Calculated properties

Formula  Symmetry  Case  Method  Remark  Surface energy [J/m2]
(10-11)-oriented AgTe<sub>3</sub> surface  R-3m, no. 166  -  r2SCAN+rVV10  -  0.31
(100)-oriented Re<sub>2</sub>Ba<sub>2</sub>O<sub>9</sub> surface  Pnma, no. 62  -  r²SCAN  -  0.42
Ta3C  Immm  (013) surface  r2SCAN+rVV10  -  2.98
(100)-oriented Al<sub>4</sub>TeS<sub>8</sub> surface  F-43m, no. 216  -  r²SCAN  -  0.12
(11-20)-oriented ordered CoSb<sub>2.25</sub>As<sub>0.75</sub> surface  R3, no. 146  non-spin-polarized  r2SCAN+rVV10  may be polar  1.20
(10-12)-oriented Sc<sub>3</sub>Sb<sub>2</sub>S surface  P-3m1, no. 164  -  r²SCAN  -  0.52
Ca6La6ScGa6Al6Hf6SbO48  P1  (11-1) surface  r²SCAN  -  1.39
InPb3Bi  Cm  (001) surface  r2SCAN+rVV10  -  0.48
(001)-oriented AlGaAg<sub>2</sub>Te<sub>4</sub> surface  I-42m, no. 121  -  r²SCAN  -  0.27
(0001)-oriented Sc<sub>3</sub>B<sub>3</sub>N surface  P-3m1, no. 164  -  PBEsol  -  1.17
(210)-oriented Rh<sub>2</sub>Si surface  Pnma, no. 62  -  r²SCAN  -  1.95
(100)-oriented ordered ScCd<sub>0.5</sub>Zn<sub>0.5</sub> surface  Fm-3m, no. 225  -  r²SCAN  -  1.48
RbSb2O4(PO4)  C2/c  (100) surface  r²SCAN  -  0.65
TlAlGeSiO6  I41/a  (101) surface  r²SCAN  -  1.16
(0001)-oriented Mg<sub>3</sub>Si<sub>2</sub>Te<sub>6</sub> surface  R-3, no. 148  -  r2SCAN+rVV10  -  0.40
(010)-oriented silver indium disulfide surface  Pna2<sub>1</sub>, no. 33  -  r²SCAN  -  0.42